Computed values

| Formula | Symmetry | System | Functional | Remark | Result |
|---|---|---|---|---|---|
| unsupported 8-cation-layer (011) slab cleaved from ferroelectric o-Hf0.5Zr0.5O2 (Pca21) | - | polar axis c, Hf and Zr in alternate planes, at -3% biaxial strain, bare | r2SCAN+rVV10 | not checked against measurements; it may have no barrier to the lower form; only metastable | E_vac at the face with positive polarisation charge referenced to E_vac at the face with negative polarisation charge -1.44 eV |
| reaction Ta((CH3)3CN)(N(CH3)2)3* → Ta(CH3C(CH2)(CH3)N)(N(CH3)2)3* + H* on N-terminated ε-TaN(10-11) | - | - | RPBE//rev-vdW-DF2 | this method puts whole depositions too far uphill | Δ_rE for separately adsorbed species -0.53 eV |
| zinc-blende GaAs | F-43m | Be on Ga's site next to O on As's site, charge -1, spin 1/2, about Cs symmetry, nucleus: As with 4 Ga at 2.46 Å, 6.21 Å from the atom with the most spin, mean of 2 alike | PBEsol on HSE06 geometries | this charge is never the stable one; the isotropic part lacks core polarization; in a test radical the isotropic part was over 25% off the all-electron value | A_iso(⁷⁵As) 65.0 MHz; ⁷⁵As anisotropic hyperfine constant b (A∥ = a + 2b) 4.94 MHz |
| amorphous In-Ga-Zn oxide (In:Ga:Zn = 2:1:2) | - | O atom (bonded to 1 In, 1 Ga and 1 Zn at 1.84 to 2.14 Å), defect-free, quenched sample 7 | r2SCAN with semicore states | such values missed their lab check; a learned potential made the glass | ¹⁷O QCC (C_Q) 4.26 MHz |
| TaBr5 adsorbed on the Si-terminated TaSi2(10-12) surface precovered with 11.8 Si atoms/nm² | - | 1.53 nm² cell | r2SCAN+rVV10//rev-vdW-DF2 | the same calculation in rev-vdW-DF2 missed its lab check on clean surfaces; an adsorbed state may be short-lived; the clean surface was searched harder than the layer | adsorption energy penalty vs. the clean surface (positive = weaker binding) 0.56 eV |
| amorphous 1:2:1 indium-gallium-zinc oxide | - | H atom (neighbours Ga at 1.53 Å (which has 3 O); nearest O at 2.60 and 2.65 Å) at interstitial H (charge -1; as H on metal; nearest metals Ga at 1.5 Å, Zn at 2.3 Å, Ga at 3.1 Å, Ga at 3.2 Å and Ga at 3.2 Å) | LAK on r2SCAN geometries | such values missed their lab check, which had only other elements; a learned potential made the glass; usually not the lowest form at this charge | C_Q(²H) 0.084 MHz; quadrupolar asymmetry parameter η_Q 0.14 |
| Au_Zr in a-Ru50Zr50 | - | mean over sites | RPBE on r2SCAN geometries | not checked against measurements; a learned potential made the glass; some hops end in hardly any well; only 1 site gave a value; sites were chosen for an easy hop of the host's atom | migration barrier into a neighboring Zr vacancy 0.46 eV |
| polar orthorhombic (Pca21) Hf0.25Zr0.75O2 with Sc on 6.25% of the cation sites and compensating vacancies on 1.56% of the O sites | - | stress-free, one quasi-random Zr23Hf7Sc2O63 cell, uniform polarization reversal with oxygen crossing the cation planes, through Pbcm | HSE06 on r2SCAN+rVV10 geometries | - | computed band gap (at the transition state) 4.89 eV |
| monoclinic zirconia | P21/c, monoclinic | Bi-for-Zr substitution (Bi(Zr)), net spin 0 μB at charge +1 and 1 μB at charge 0 | DD-r2SCAN | one charge is never the lowest (negative U); such values missed their lab check | relaxation energy in charge state +1, from the equilibrium geometry of charge state 0 1.08 eV; S_HR in charge state +1, from the geometry of charge state 0 17; effective phonon energy ħΩ in charge state +1, along the +1/0 configuration coordinate 57 meV; relaxation energy in charge state 0, from the equilibrium geometry of charge state +1 1.18 eV; S_HR in charge state 0, from the geometry of charge state +1 20; effective phonon energy ħΩ in charge state 0, along the +1/0 configuration coordinate 54 meV |
| monoclinic hafnium oxide | P21/c, monoclinic | F–Ca complex (F(O)–Ca(Hf)), charge -1, on the O site with 3 Hf at 2.04 to 2.14 Å | r2SCAN | such values missed their lab check | initial-state O 1s core-level binding energy shift relative to the pristine crystal for an atom 3.3 Å from the defect center -0.11 eV; oxygen 1s initial-state core-level shift (CLS) in binding energy with respect to the pristine crystal, for the one atom with the lower value among 2 inequivalent types 3.4 Å from the center of the defect -0.51 eV; initial-state ΔE_B(O 1s) w.r.t. perfect crystal (one atom at r = 3.4 Å from defect center, higher-valued of 2 site types at this r) -0.14 eV; initial-state O 1s core-level binding energy shift relative to the pristine crystal for an atom 3.5 Å from the defect center -0.15 eV; initial-state chemical shift of the O 1s binding energy with respect to the defect-free host, averaged over 2 atoms located 3.6 Å from the center of the defect -0.08 eV |
| Ca-doped tetragonal (P42/nmc) HfO2 with Ca on 6.25% of cation sites and compensating vacancies on 3.12% of O sites | - | clamped to the polar phase's (111) plane at +2% biaxial strain, in its own lowest orientation, one quasi-random Hf30Ca2O62 cell | HSE06 on r2SCAN+rVV10 geometries | the same calculation in r2SCAN+rVV10 missed its lab check; the tetragonal cell is distorted, and is tetragonal only on average | total energy relative to the ferroelectric orthorhombic (Pca2_1) film -13.0 meV per formula unit |
| initially clean monoclinic WO3(001) with 2.8 HF per nm² adsorbed | - | removal of one surface atom as WO2F2(g), 1.08 nm² cell | HSE06//r2SCAN+rVV10 | not checked against measurements; an upper bound | E_removal (easiest site found, any ligands from the surface) 2.84 eV |
| interstitial H near the interface of pseudomorphic Ge on Si(001) | - | 7.3 Å into the Ge from interface 1, bonded to 2 Ge at charge +1, bonded to 1 Ge at charge -1 | TASK | one site in one model; a metastable level in HSE06; a charge may be bound only by the small cell; the same calculation in HSE06 missed its lab check | E_t − E_v (+1/0), Ge 0.19 eV |
| clean Cu(100) | - | one impact of a neutral 50 eV Ar atom, incident along the normal, on a line that passes 0.95 Å from Cu at the top and 1.75 Å from Cu at the top, slab at 0 K | r2SCAN | not checked against measurements; an atom ended towards the impact's periodic image; one trajectory, not a mean | net energy change of the relaxed slab plus any departed species at rest, relative to the pristine slab and the free projectile 1.73 eV |
| reaction NiCp(NO)* → Ni(NO)* + (Cp)* on Ni/Si-terminated NiSi(111) precovered with 2.6 N(CH3)2 per nm² | - | 1.16 nm² cell | harmonic transition-state theory on optB88-vdW//rev-vdW-DF2 | the same calculation in rev-vdW-DF2 missed its lab check on clean surfaces' barriers; the layer rearranges into a higher form than its reference, and a lower one may exist; an adsorbed state may be short-lived; the path may rise further; only an estimate, as no saddle converged; may be too fast, as any rise to the separated fragments isn't counted | base-10 logarithm of the forward reaction rate constant in s⁻¹ at 200 °C -3.8; base-10 logarithm of the forward reaction rate constant in s⁻¹ at 300 °C -1.0; base-10 logarithm of the forward reaction rate constant in s⁻¹ at 400 °C 1.0 |
| hydroxylated α-Al2O3(1-102) with terminal and bridging OH densities of 4.1 and 4.1 nm⁻² | - | band of the Si-O stretch of O bonded to Al and Si (mixed with the Al-O stretch of O bonded to Al and Si; one mode per cell) at the reacting site after the step O-H* + SiMe3(NMe2) → O-SiMe3* + HNMe2, 1.2 nm² cell | PBEsol | such values missed their lab check in r2SCAN+rVV10; the product may have lower forms | harmonic vibrational wavenumber ν̃ 925 1/cm |